{"formula": "Mo (bcc) grain boundary (Σ3, twist, (110) plane) with Sc solute", "case": "one solute atom per 0.84 nm²", "xc": "r2SCAN", "remark": "not checked against measurements", "segregation energy to the free surface, referenced to a substitutional solute in bulk Mo, most favourable site on either fracture surface (negative favours segregation) [eV]": -1.09}
{"formula": "Mg at the Mo/TiN coincidence phase boundary, (110) plane of Mo against the N-terminated (111) plane of TiN", "case": "one solute atom per 0.98 nm², matched at 14:13 surface cells, rotated by 0.8°, TiN strained by 0.2% and -2.7%", "xc": "r2SCAN", "remark": "not checked against measurements; an idealized interface, with no sites tried inside the TiN; the fracture surfaces are metastable", "E_seg^FS, solute from a bulk substitutional site in Mo to the Mo fracture surface (negative = binding) [eV]": -1.87}